Simulation summary

We ran RPBE//rev-vdW-DF2 on AlH(CH$_{3}$)Cl* dissociation to AlH(CH$_{3}$)* + Cl* on the IrAl(110) surface exposing both Al and Ir (remark: this method puts whole depositions too far uphill; a bond is so stretched that an adsorbate may be little more than its pieces) and found that its reaction energy at infinite separation of the adsorbed species is 0.29 eV.
When the reaction MoOF4 → MoOF3* + F* at a full inhibitor layer of acetic acid (bound by AcOH + NH2* → C2H3O2* + NH3; 4.3 per nm²) on a-Si$_{3}$N$_{4}$ with 4.3 NH$_{2}$/nm² and 4.3 NH/nm² (1.16 nm² cell) is calculated with optB88-vdW//r2SCAN+rVV10 (remark: not checked against measurements; its edge-sharing tetrahedra may be unusually reactive; one patch of a glass that a learned potential made; other bonds change too; the slab has a lower form), the ΔE$_{rxn}$ (separated reactants → adsorbed products) is -1.46 eV.
When the decomposition of surface-bound CH$_{3}$C(C)CH$_{2}$ to surface-bound CH$_{3}$C(C)CH and hydrogen adatom on W(110) is calculated with optB88-vdW//rev-vdW-DF2 (remark: not checked against measurements), the reaction energy at infinite separation of the adsorbed species is -0.49 eV.
We ran optB88-vdW//rev-vdW-DF2 on the decomposition of surface-bound SiHCl to surface-bound SiH and chlorine adatom on Rh(111) (remark: not checked against measurements) and found that its reaction energy at infinite separation of the adsorbed species is -0.43 eV.
When SiN* dissociation to N* and Si* on the Al/Rh-terminated RhAl(110) surface is calculated with RPBE//rev-vdW-DF2 (remark: not checked against measurements), the reaction energy at infinite separation of the adsorbed species is 0.63 eV.
We ran r2SCAN+rVV10//rev-vdW-DF2 on CH$_{3}$C(CH$_{3}$)(O)NC(CH$_{3}$)N(a) → CH$_{3}$C(CH$_{3}$)O(a) + CH$_{3}$C(N)N(a) on the copper (111) surface (remark: not checked against measurements) and found that its reaction energy at infinite separation of the adsorbed species is 0.98 eV.
We ran HSE06-D3(BJ)//r2SCAN+rVV10 on the reaction Hacac → acac* + H* (by O-H scission, opening one of the surface's Si-O bonds; Hacac = acetylacetone (enol)) on methylated a-SiO$_{2}$ (SiOCH model) with 2.8 Si-CH$_{3}$ and 1.4 OH per nm² (1.45 nm² cell) (remark: not checked against measurements; one patch of a glass that a learned potential made; the slab may have a lower form) and found that its ΔE$_{rxn}$ (separated reactants → adsorbed products) is -1.00 eV.
We ran r2SCAN+rVV10//rev-vdW-DF2 on the reaction TaNI3* + H* → TaNI2* + HI* on N-terminated ε-TaN(10-11) (remark: this method puts whole depositions too far uphill) and found that its reaction energy at infinite separation of the adsorbed species is 1.88 eV.
We ran RPBE//rev-vdW-DF2 on the reaction HiPr-amd* → iPr-amd* + H* on Si-terminated CoSi2(111) (HiPr-amd: N,N'-diisopropylacetamidine, iPr-amd: N,N'-diisopropylacetamidinate) (remark: not checked against measurements) and found that its reaction energy at infinite separation of the adsorbed species is 0.31 eV.
We ran RPBE//rev-vdW-DF2 on the reaction C2H6* → C2H5* + H* on N/Ti-terminated TiN(100) (remark: not checked against measurements) and found that its reaction energy at infinite separation of the adsorbed species is 1.20 eV.
We ran r2SCAN+rVV10//rev-vdW-DF2 on the decomposition of surface-bound CHCO to surface-bound CHC and oxygen adatom on Ni(111) (remark: not checked against measurements) and found that its reaction energy at infinite separation of the adsorbed species is -0.19 eV.
When the elementary step Ir(CH$_{2}$CHCH)* + * → Ir* + CH$_{2}$CHCH* on Ir(111) is calculated with RPBE//rev-vdW-DF2 (remark: this method puts whole depositions too far uphill), the reaction energy at infinite separation of the adsorbed species is 0.46 eV.
When the reaction Si-O + H2O → Si-OH + H-O of one molecule with one Si-O bond in Na$_{2}$Si$_{2}$O$_{5}$ in the amorphous state (at one 1.58 Å bond picked as typical, with the attacked Si bonded to 4 O, and the leaving O to 1 Si and 3 Na at angles of 92°, 108° and 132° to the bond) is calculated with r2SCAN on r2SCAN+rVV10 geometries (remark: the same calculation in r2SCAN+rVV10 missed its lab check on reaction energies; a learned potential made the glass; other bonds change too; the search is unsure in glasses with a metal; the attacked bond doesn't fully break), the energy change on reaction, starting from the free gas and the gas-free glass (negative when favoured) is 0.19 eV.
We ran RPBE//rev-vdW-DF2 on AlH(N(CH$_{3}$)$_{3}$)* → AlH* + N(CH$_{3}$)$_{3}$* on the Mo(110) surface (remark: this method puts whole depositions too far uphill) and found that its reaction energy at infinite separation of the adsorbed species is 0.89 eV.
When the reaction Co(tmeda)* → Co* + tmeda* on Al/Co-terminated CoAl(110) (tmeda: tetramethylethylenediamine) is calculated with r2SCAN+rVV10//rev-vdW-DF2 (remark: this method puts whole depositions too far uphill; the energy of spin polarization is rev-vdW-DF2's; the program warned about an electronic state; the slab's lower magnetic state isn't used), the reaction energy at infinite separation of the adsorbed species is 1.23 eV.
When the reaction Si-Si + HF → Si-F + H-Si of one molecule with one Si-Si bond in SiOₓ glass (x = 1.5, simulated as Si$_{44}$O$_{66}$) (at one 2.33 Å bond picked for a low transition state, with the attacked Si bonded to 2 O and 2 Si, and the leaving Si to 2 O and 2 Si at angles of 101°, 111° and 122° to the bond) is calculated with rev-vdW-DF2 on r2SCAN+rVV10 geometries (remark: the same calculation in r2SCAN+rVV10 missed its lab check on reaction energies; the glass is a bond-switching model), the energy change on reaction, starting from the free gas and the gas-free glass (negative when favoured) is -0.68 eV.
When the decomposition of surface-bound CH$_{3}$CNHCH$_{3}$ to surface-bound CH$_{3}$CNHCH$_{2}$ and hydrogen adatom on Ru(10-15) is calculated with r2SCAN+rVV10//rev-vdW-DF2 (remark: not checked against measurements), the reaction energy at infinite separation of the adsorbed species is -0.39 eV.
When the surface reaction MoO$_{2}$Br$_{2}$(a) → MoOBr$_{2}$(a) + O(a) on the Si termination of hexagonal MoSi$_{2}$(10-11) is calculated with rev-vdW-DF2 (remark: this method puts whole depositions too far uphill), the reaction energy at infinite separation of the adsorbed species is -0.51 eV.
We ran HSE06-D3(BJ)//r2SCAN+rVV10 on the reaction GeH3* → GeH2* + H* (decomposition of an adsorbed fragment; the group's H moves to a surface Si atom that is three or more bonds from its site, and its Ge atom bonds to a surface Si atom that is two bonds from its site) at the two atoms of one dimer (Si-GeH3 and Si-H) on otherwise clean Si(001)-2×1 (2.36 nm² cell) (remark: not checked against measurements; the path was followed in a higher electronic state) and found that its ΔE$_{rxn}$ is -0.69 eV.
We ran rev-vdW-DF2 on the reaction Co(CH2CHCH2)* → Co* + CH2CHCH2* on Co(0001) (remark: this method puts whole depositions too far uphill) and found that its reaction energy at infinite separation of the adsorbed species is -0.21 eV.
We ran r2SCAN+rVV10//rev-vdW-DF2 on the reaction AlCl* → Al* + Cl* on Al/Ni-terminated NiAl(110) precovered with 10.7 O per nm² (0.94 nm² cell) (remark: this method puts whole depositions too far uphill; the surface itself rearranges) and found that its reaction energy at infinite separation of the adsorbed species is 1.26 eV.
When the reaction aniline → NHPh* + H* (by N-H scission) on native-oxide model for ruthenium consisting of a disordered RuO$_{2}$ layer on Ru(0001) with 3.8 OH per square nanometre (1.57 nm² cell) is calculated with rev-vdW-DF2//r2SCAN+rVV10 (remark: not checked against measurements; its electronic state is in doubt; one patch of a glass that a learned potential made), the reaction energy to the adsorbed products relative to the separated reactants (annealed surface) is -0.71 eV.
We ran r2SCAN+rVV10//rev-vdW-DF2 on the reaction C2H2* → 2 CH* on Ni-terminated δ-Ni2Si(100) (axes b < a < c) (remark: not checked against measurements) and found that its reaction energy at infinite separation of the adsorbed species is 0.68 eV.
We ran r2SCAN+rVV10//rev-vdW-DF2 on Si$_{2}$H$_{6}$* dissociation to SiH$_{3}$SiH$_{2}$* + H* over Br-precovered (8.8 nm⁻²), Si-terminated C54-TiSi$_{2}$(111) (1.36 nm² cell) (remark: not checked against measurements; the surface itself rearranges; the layer rearranges into a higher form than its reference, and a lower one may exist; an adsorbed state may be short-lived; the layer has a lower arrangement that the search missed; the search may have missed a lower arrangement of the layer; may include a further rebuilding of the surface; the layer is metastable) and found that its reaction energy at infinite separation of the adsorbed species is 0.31 eV.
We ran optB88-vdW//rev-vdW-DF2 on the reaction CH3C(C)O* → CH3CC* + O* on Ru/Si-terminated CsCl-type RuSi(110) (remark: not checked against measurements) and found that its reaction energy at infinite separation of the adsorbed species is 0.12 eV.
We ran r2SCAN+rVV10 on the etch step *NbOCl + *Cl → NbOCl2(g) (the Nb is an adatom, and takes Cl from the terrace) on Nb(110) whose terrace holds 0.8 Cl atoms per nm² (1.23 nm² cell) (remark: not checked against measurements; the open-shell product is less sure) and found that its overall reaction energy to the desorbed products is 5.98 eV and its desorption energy of the product molecule is 5.67 eV.
When the reaction Ru(tmm)(CO)3 → Ru(tmm)(CO)2* + CO (Ru(tmm)(CO)3 = tricarbonyl(trimethylenemethane)ruthenium) on amorphous Al2O3 with 7.2 F per nm² (1.11 nm² cell) is calculated with rev-vdW-DF2//r2SCAN+rVV10 (remark: not checked against measurements; one patch of a glass that a learned potential made; the slab has a lower form), the ΔE$_{rxn}$ (separated reactants → adsorbed products) is 0.49 eV, the reaction energy from the separated reactants to the separated products is 0.64 eV and the desorption energy E$_{des}$ of the gas-phase product is 0.15 eV.
When SiH$_{2}$CH$_{3}$* → CH$_{3}$* + SiH$_{2}$* on Si-terminated Mo$_{5}$Si$_{3}$(110) is calculated with optB88-vdW//rev-vdW-DF2 (remark: not checked against measurements), the reaction energy at infinite separation of the adsorbed species is 0.50 eV.
We ran optB88-vdW//r2SCAN+rVV10 on the reaction Hf(NMe2)4 → Hf(NMe2)3* + NMe2* (Hf(NMe2)4 = tetrakis(dimethylamido)hafnium) on amorphous WO$_{3}$ surface bearing 4.1 OH groups per square nanometer, a model of the native oxide on W metal (1.46 nm² cell) (remark: not checked against measurements; one patch of a glass that a learned potential made) and found that its ΔE$_{rxn}$ (separated reactants → adsorbed products) is -2.22 eV.
We ran optB88-vdW//r2SCAN+rVV10 on the reaction [C4H9S]* + HfCp2Cl2 → Cl* + [C4H9S]Hf(C5H5)2Cl (HfCp2Cl2 = dichlorobis(cyclopentadienyl)hafnium) at a full inhibitor layer of butanethiol (bound by BuSH + OH* → C4H9S* + H2O; 3.3 per nm²) on OH-terminated amorphous HfO$_{2}$ (6.7 OH nm⁻²) (1.19 nm² cell) (remark: not checked against measurements; one patch of a glass that a learned potential made; the separated products may be too high) and found that its reaction energy from the separated reactants to the separated products is 0.78 eV.
We ran r2SCAN+rVV10 on the reaction Si-H + H2S → Si-SH + H2 of one molecule with one Si-H bond in amorphous SiN:H containing 20 at.% hydrogen (modeled as Si$_{44}$N$_{62}$H$_{26}$) (lowest found in a search over such bonds) (remark: this method missed its lab check on reaction energies; the glass is a bond-switching model) and found that its reaction energy (relative to the gas-phase molecule and pristine glass, by-product in the gas phase, negative if exothermic) is -0.95 eV.
We ran optB88-vdW//rev-vdW-DF2 on the surface reaction Mo(NH$_{2}$)(CO)$_{2}$(ads) → Mo(NH$_{2}$)(CO)(ads) + CO(ads) on Mo/N-terminated β-Mo$_{2}$N(001) (remark: this method puts whole depositions too far uphill; the surface itself rearranges) and found that its reaction energy at infinite separation of the adsorbed species is 0.43 eV.